Simulation summary

Zr3CoGa5 (space group P-62m) / r²SCAN / avg. Im ε_inter for λ from 800 to 2500 nm: 20
Ca2Ge(PO4)2·2H2O (space group P-1) / r²SCAN / hole effective mass at 7° from the a axis: 0.90 m_e / effective hole mass at 8 degrees from the direction perpendicular to the a–c plane: 4.7 m_e